Calculated properties

We ran DFT (r2SCAN) on Li_Cu (site 2 of 2) in BaCu3O4 (#65) (on 1 of 12 sublattice sites) and found that its unit cell dimension a is 5.488 Å, its unit cell dimension b is 10.94 Å, its length of lattice vector c is 3.965 Å, its average bond length at the dopant site (4 nearest neighbors) is 1.987 Å and its ΔV/V (per-atom volumes) is -0.364 %.

When Sb_Se (3-fold site) in α-Bi2Se3 (on 1 of 21 sublattice sites) is calculated with r2SCAN+D3(BJ), the unit cell dimension a is 4.152 Å, the length of lattice vector c is 29.13 Å, the average bond length at the dopant site (3 nearest neighbors) is 2.998 Å and the ΔV/V (per-atom volumes) is -0.438 %.

When Sn_Ge in CuGePS (#160) (on 1 of 13 sublattice sites) is calculated with DFT (r2SCAN), the unit cell dimension a is 3.762 Å, the length of lattice vector c is 18.51 Å, the average bond length at the dopant site (4 nearest neighbors) is 2.494 Å and the ΔV/V (per-atom volumes) is 1.034 %.

When Hf2FeIr (#225) is calculated with DFT (r2SCAN), the unit cell dimension a is 6.429 Å.

We ran DFT (PBEsol) on Cl_S in a sheet of TiSSe (on 1 of 12 sublattice sites) and found that its unit cell dimension a is 3.413 Å, its thickness between the outermost atoms is 3.023 Å, its average bond length at the dopant site (3 nearest neighbors) is 2.526 Å and its per-atom area change ΔA/A0 is -0.117 %.

We ran hybrid DFT (HSE06) on Cl substituting for F in K5H4F (Immm) (1 in 5) and found that its unit cell dimension a is 4.000 Å, its unit cell dimension b is 5.645 Å, its length of lattice vector c is 19.99 Å, its average bond length at the dopant site (6 nearest neighbors) is 3.004 Å and its ΔV/V (per-atom volumes) is 2.965 %.

We ran DFT (r2SCAN) on Se_P (site 1 of 2) in Sc4P3Te (#194) (on 1 of 18 sublattice sites) and found that its unit cell dimension a is 3.847 Å, its length of lattice vector c is 25.37 Å, its average bond length at the dopant site (6 nearest neighbors) is 2.747 Å and its ΔV/V (per-atom volumes) is 0.286 %.

We ran DFT (r2SCAN) on Cu2GeSSe2 (#8) and found that its unit cell dimension a is 6.682 Å, its unit cell dimension b is 11.57 Å and its length of lattice vector c is 3.920 Å.